First-principles data

We ran SevenNet-0 (machine-learned potential) on Ni2PtZr5 (P-4m2) and found that its K_0 is 117 GPa.